Calculated properties

crystal & space group & theory & remark & energy relative to the composition-weighted average of Cr2B and V2B in their I4/mcm forms [meV atom⁻¹] \\
\hline
VCrB & Ima2 & optB88-vdW & doubtful: the cell and its end members may not have kept one structure & -14.23 \\